La₄Se₃ (space group R-3m)
functional: PET-OMat-S (machine-learned potential)
bulk modulus B: 49 GPa

Ba₃O₉Sn₂Zr (space group Cmmm), (001) plane strained biaxially by -2.25%
functional: DFT-PBE
longest Ba–neighbour distance in the first coordination sphere: 2.975 angstrom
strain perpendicular to the (001) plane: 1.462 %

ordered Hg₀.₅Zn₀.₅S (space group P6₃mc)
functional: MACE-MPA-0+D3(BJ) (machine-learned potential)
Voigt–Reuss–Hill shear modulus: 20.26 GPa
Young's modulus (Voigt–Reuss–Hill average): 55.12 GPa
elastic tensor component C11: 89.62 GPa
elastic tensor component C12: 53.20 GPa
elastic tensor component C13: 45.93 GPa
elastic tensor component C33: 128.2 GPa

NSc (space group F-43m), fixed InN cell
functional: PET-MAD-S 1.6 (machine-learned potential)
Voigt–Reuss–Hill shear modulus: 47.98 GPa
Young's modulus (Voigt–Reuss–Hill average): 124.2 GPa
elastic tensor component C11: 137.8 GPa
elastic tensor component C12: 82.16 GPa
elastic tensor component C44: 69.11 GPa
isotropic Poisson ratio (VRH): 0.294

ordered CaTe₀.₅Se₀.₅ (space group P4/mmm)
functional: MACE-MPA-0 (machine-learned potential)
energy per atom referenced to the P4/nmm atomic arrangement: 1.789 meV/atom

L12 Fe₃Ga, FM ordering
functional: PW91
total magnetic moment per atom: 1.71 μ_B/atom

Be₂CdN₂ (space group P-3m1), fixed MgBe₂N₂ cell
functional: HSE06@PBE
theoretical minimum direct band gap: 5.263 eV

Mo₂Rh (space group Fm-3m)
functional: DFT-PBE
D(E) averaged from about 0.2 eV below to about 0.2 eV above E_F: 1.185 states/eV per atom
Fermi-surface average of v_F: 3.560 10⁵ m/s

fluorite CaF₂, (111) plane strained biaxially by -0.5%
functional: AM05
electron effective mass: 0.56 m0

O₅SiW (space group I4mm)
functional: DFT-PBE
mean atomic volume: 15.1 Å³/atom

SSeW (space group P-3m1)
functional: GFN1-xTB (tight binding)
mean atomic volume: 17.9 Å³/atom

C₃GePb₄ (space group Amm2), (010) plane strained biaxially by -2%
functional: DFT-r2SCAN
mean atomic volume: 21.4 Å³/atom

MnSeTe (space group P2₁/c), under uniaxial strain of +2.4% in the [001] direction, other dimensions fixed
functional: DFT-PBEsol
D(E) averaged from about 0.4 eV below to about 0.4 eV above E_F: 0.662 states/eV per atom
spin polarization ratio near the Fermi energy: 10.04 %
maximum atom-resolved spin moment: 3.304 Bohr magnetons
uniaxial stress σ (positive in tension): 3.645 GPa

ILiO₄, two-dimensional crystal
functional: DFT (LDA)
ionisation energy: 8.55 eV

CuGa₂O₄ (space group Fd-3m), fixed CuRh₂O₄ cell
functional: DFT (LDA)
total magnetic moment per atom: 0.13 μ_B/atom

C₆Si₅Ta (space group P3m1)
functional: MACE-MPA-0 (machine-learned potential)
bulk modulus B: 209 GPa